rhombohedral zirconium ditelluride in R$\bar{3}$m, No. 166 ((0001)-plane biaxial strain: +1%, cell clamped out of plane) was studied in r²SCAN+rVV10, where its theoretical band gap equals 0.00 eV.
In3GaB2P6 in P3m1 was studied in DFT (LDA), where its theoretical band gap equals 0.00 eV.
tetragonal SrCa$_2$LaRh in P4/mmm, No. 123 was studied in hybrid DFT (HSE06), where its theoretical band gap equals 0.00 eV.
rhombohedral CaCsSCl in R3m, No. 160 was studied in DD-PBE0, where its theoretical band gap equals 5.22 eV.
Within B3PW91, orthorhombic Al$_4$P$_3$Sb in Amm2, No. 38 (uniaxial [100] strain of -2.4%) is found to have a theoretical band gap of 1.12 eV.
Within DFT-PBEsol, orthorhombic Mo$_2$TiSi$_3$ in Amm2, No. 38 (under uniaxial strain of +1.5% in the [010] direction, other dimensions fixed) is found to have a theoretical band gap of 0.00 eV.
RbAlAsH in P3m1 was studied in optPBE-vdW, where its theoretical band gap equals 1.89 eV.
Within evGW0@r²SCAN, trigonal GaAl$_5$SbAs$_5$ in P3m1, No. 156 ((0001) biaxial strain, ε = -3%) is found to have a theoretical band gap of 1.09 eV.
Ta2CN in P3m1 was studied in hybrid DFT (HSE06), where its theoretical band gap equals 0.00 eV.
trigonal Hf$_2$SnSSe$_5$ in P3m1, No. 156 was studied in HSE06+D3(BJ), where its theoretical band gap equals 0.97 eV.
Within hybrid DFT (HSE06), tetragonal MgZnS$_2$ in I$\bar{4}$2d, No. 122 is found to have a theoretical band gap of 3.94 eV.
As measured, unstrained AlP (cubic, F-43m) has a band gap of 2.42 eV. zincblende aluminum phosphide in F$\bar{4}$3m, No. 216 (uniaxial [110] strain of +2%) was studied in hybrid DFT (HSE06), where its theoretical band gap equals 2.20 eV.